Simulation summary

Formula  Space group  Case  Functional  Volume [Å³ per atom]
Co2Al2Si  P-3m1  under uniaxial strain of +2% in the [0001] direction  MACE-MPA-0 (machine-learned potential)  13.1
Fe2NiPb  F-43m  -  r²SCAN+rVV10  14.1
PdAu7  Fm-3m  -  MACE-MPA-0 (machine-learned potential)  17.7
PdZn7  Fm-3m  -  HSE06  14.5